DFT results

amorphous InGaZnO4 of low density (5.53 g/cm³), O atom (bonded to 1 In and 2 Ga; 3.18 Å from the defect) at an O vacancy (charge +2; the missing O was bonded to 2 In, 1 Ga and 1 Zn; nearest metals Zn at 2.2 Å, In at 2.5 Å, In at 2.6 Å, Ga at 3.0 Å and Ga at 3.3 Å); HSE06 on r²SCAN geometries (remark: such values missed their lab check; a learned potential made the glass; includes a lasting rearrangement of the glass); ¹⁷O quadrupolar coupling constant C_Q: 6.21 MHz
the reaction TiCl4* + AlCl2* → AlCl3* + TiCl3* on Al-terminated Al3Ti(110); harmonic transition-state theory on RPBE//rev-vdW-DF2; log10 of the forward rate coefficient in s⁻¹ per surface site at 200 °C, for unit coverages of the reactants: 7.8; log10 of the forward rate coefficient in s⁻¹ per surface site at 300 °C, for unit coverages of the reactants: 8.6; log10 of the forward rate coefficient in s⁻¹ per surface site at 400 °C, for unit coverages of the reactants: 9.2; log10 of the reverse rate constant in s⁻¹ at 300 °C, per site at unit coverages: 9.1
Zn_Rh in the outermost atomic layer of Rh(100); BEEF-vdW on rescaled rev-vdW-DF2 geometries (remark: the same calculation in rev-vdW-DF2 missed its lab check on pure metals); E_f(Zn_Rh) with respect to solid Zn and Rh: -1.07 eV; ΔE_seg (this site minus the equivalent site at 3.7 Å depth): -0.66 eV
3-layer H-MoTe₂ with AbA CaC AbA stacking, stacking read from the bottom up, capitals denote anions, electrostatically doped in a symmetric double-gate geometry, carrier temperature 300 K, ions clamped; DFT-LDA (remark: not checked against measurements; rough if the carriers fill a light pocket); Fermi level measured upward from the valence band edge for a 2D hole concentration of 3×10¹³ cm⁻²: 26 meV; Fermi level measured upward from the valence band edge for a 2D hole concentration of 1×10¹³ cm⁻²: 52 meV; Fermi level measured upward from the valence band edge for a 2D hole concentration of 0.3×10¹³ cm⁻²: 83 meV; Fermi energy minus conduction-band-edge energy for a 2D electron concentration of 0.3×10¹³ cm⁻²: -72 meV; Fermi energy minus conduction-band-edge energy for a 2D electron concentration of 1×10¹³ cm⁻²: -39 meV; Fermi energy minus conduction-band-edge energy for a 2D electron concentration of 3×10¹³ cm⁻²: -4 meV
Nb4N3 (I4/mmm), W on Nb's site, the lowest of the inequivalent sites, rich limits set by the pure elements or spontaneous vacancies, ignoring other compounds; DFT (r2SCAN) (remark: not checked against measurements); dissolution energy of W from bulk W (Nb-rich): 1.40 eV; dissolution energy of W from bulk W (N-rich): -0.23 eV
otherwise H-covered Si0.25Ge0.75(001)-2×1, strained to the lattice of Si (−3.0%), reaction Si2H6(g) → SiH3* + SiH3* (dissociative adsorption) at the two atoms of one dimer (bare Si and bare Si), 2.36 nm² cell; transition-state theory on HSE06-D3(BJ)//r²SCAN+rVV10 (remark: r2SCAN+rVV10 missed its lab check on barriers; one random arrangement of the alloy); log10 of the number of barrier crossings per second per free site from the gas at 1 Torr, 300 °C: 3.4; log10 of the number of barrier crossings per second per free site from the gas at 1 Torr, 400 °C: 3.2; log10 of the number of barrier crossings per second per free site from the gas at 1 Torr, 500 °C: 3.0; log10[k(300 °C)/s⁻¹], starting from the adsorbed state: 8.6; log10[k(400 °C)/s⁻¹], starting from the adsorbed state: 9.1; log10[k(500 °C)/s⁻¹], starting from the adsorbed state: 9.5
CH₃C(CH₂)(CH₃)N(ads) → CH₃C(CH₃)N(ads) + CH₂(ads) on Mo(110); rev-vdW-DF2; TS bond distance of the cleaving C–C bond: 2.11 angstrom; TS imaginary mode frequency with a frozen slab (absolute value): 364 1/cm; transition-state net Bader charge of the adsorbate: -1.41 e; change in forward activation energy on including zero-point energy: -0.09 eV
clean W(110), reaction [CH2O]* + Mo(PhEt)2 → [CH2O]Mo(PhEt)* + PhEt (Mo(PhEt)2 = bis(ethylbenzene)molybdenum) at a full inhibitor layer of trimethoxy(propyl)silane (bound by Si(nPr)(OMe)3 → SiC5H13O2* + CH2O* + ½ H2; 2.0 per nm²), A = 1.48 nm² per cell; optB88-vdW//r²SCAN+rVV10 (remark: not checked against measurements); reaction energy from the separated reactants to the separated products: 1.14 eV
a Ga dangling bond (backed by three N) near the interface of Si3N4 on the polar faces of GaN, 0.6 Å into the GaN from interface 1, the Ga face, (0001), of GaN against Si3N4, total charge 0, reaction: Ga• + H2 → Ga-H + H; RPBE (remark: one path at one site in one model; the released atom ends up bonded, not free; an end point may not be fully relaxed; not checked against measurements); relative energy of the final state (zero: separated neutral dangling bond and H₂ gas molecule): 1.47 eV; energy of the separated products relative to the separated reactants: 1.33 eV
Si-I, complex of substitutional In and substitutional Ga, charge -1, spin 1/2, about C3v symmetry, nucleus: Si with 4 Si at 2.35 to 2.36 Å, 7.94 Å from the atom with the most spin, mean of 3 alike; hybrid DFT (HSE06) (remark: the isotropic part lacks core polarization); isotropic ²⁹Si hyperfine parameter A_iso: -8.51 MHz; axial component b of the ²⁹Si hyperfine tensor (A∥ = a + 2b): -1.50 MHz
methylated a-SiO₂ (SiOCH model) with 2.8 Si-CH₃ and 1.4 OH per nm², reaction OctPO3H2 → C8H18O3P* + H* (by O-H scission, opening one of the surface's Si-O bonds; OctPO3H2 = octylphosphonic acid), 10 Pa gas pressure, 2.90 nm² cell; transition-state theory on ωB97M-V//r²SCAN+rVV10 (remark: r2SCAN+rVV10 missed its lab check on sticking probabilities; one patch of a glass that a learned potential made; the product can fall back, so it assumes a further step that takes 1 s; the slab may have a lower form; with estimated vibrations); log10 of the net turnover frequency in s⁻¹ at 150 °C, neglecting competing reactions: -14.8; log10 of the net turnover frequency in s⁻¹ at 250 °C, neglecting competing reactions: -15.0; log10 of the net turnover frequency in s⁻¹ at 350 °C, neglecting competing reactions: -15.6; log10 of the net turnover frequency in s⁻¹ at 450 °C, neglecting competing reactions: -15.9
clean NiSi(010) (Pnma setting, b the shortest axis), surface Ni atom (bonded to 4 Si, and to Ga of the adsorbate; 0.1 Å below the adsorbate-free surface's top heavy atom) beside reacted GaMe3 (split into CH3Ga (on Ni and Si) and 2 × CH3 (on Si)), adsorption density 0.89 nm⁻²; PBEsol ΔSCF on r²SCAN+rVV10 geometries (remark: its lab check passed, but had no case like this; the thin slab distorts; the surface is metastable, as it has a lower form; its calibration, in a metal, may not carry over; other products may be lower); Ni 2p3/2 core-level binding energy relative to EF (calibrated against one experimental peak): 853.12 eV
reaction Ru(acac)2(CO)2* → Ru(acac)2(CO)* + CO* on Ru(0001) precovered with 1.9 acac per nm², 1.59 nm² cell, acac: acetylacetonate; RPBE//rev-vdW-DF2 (remark: the saddle has no imaginary mode on a rigid slab; the reactant is unbound in this method, so this means little); Ea from the adsorbed reactant: 0.49 eV
Cl atom transfer from adsorbed TaCl₂ to the Al-terminated Al₃Ta(110) surface, leaving TaCl*; RPBE//rev-vdW-DF2 (remark: this method puts whole depositions too far uphill); reaction energy at infinite separation of the adsorbed species: 0.24 eV
ruthenium impurity at the Σ5 (210)[001] symmetric tilt boundary in fcc copper, on Cu sites, solute coverage 7.0 atoms/nm²; PBEsol + Landauer transport (remark: the same calculation in r2SCAN missed its lab check on pure metals' clean boundaries; what a magnetic solute adds depends strongly on the functional; the functionals differ on the solute's moment; may not be converged); excess specific resistance relative to the clean boundary: 0.542 fΩ m²; specific resistance: 0.681 fΩ m²; average probability of electron reflection: 44.2 %; Landauer conductance per unit area: 0.6484 ×10¹⁵ S/m²
NO adsorbed on Co/Si-terminated CoSi2(110); rev-vdW-DF2; ΔE_ZPE upon adsorption: 0.08 eV; adsorbate net charge from Bader charge analysis: -0.27 e; ΔΦ upon adsorption (1 adsorbate per 1.21 nm²): -0.02 eV; highest harmonic vibrational frequency of the adsorbate: 1807 1/cm